Simulation summary

Crystal & Symmetry & Theory & Remark & Energy relative to the composition-weighted average of Ca$_6$Zn$_5$Sn and Li$_6$Zn$_5$Sn in their Immm forms [meV per atom] \\
\hline
Li$_5$CaZn$_5$Sn & Cm & SG4 & doubtful: the cell and its end members may not have kept one structure & 40.55 \\
LiCa$_5$Zn$_5$Sn & Imm2 & AM05 & doubtful: the cell and its end members may not have kept one structure & 22.43 \\
Li3Ca3Zn5Sn & Imm2 & rVV10 & doubtful: it includes the strain energy of another functional's geometry & 50.49 \\